DFT results

Task: estimate the r2SCAN result for Au2SiO3 (space group Cc).
Answer: hole effective mass (harmonic mean over directions) 1.524 m₀ and median energy of optical transitions 6.379 eV

Task: estimate the PET-OMAD-S (machine-learned potential) result for HgZn4S4Se (space group Imm2).
Answer: volume per atom 20.9 A^3/atom

Q: What does mBEEF give for HfSnO4 (space group I41/amd)?
A: The conduction-band effective mass is 0.39 m₀.

Q: What does PET-OMat-S (machine-learned potential) give for NbFeNiGa (space group I-4m2)?
A: The volume per atom is 13.3 A^3/atom.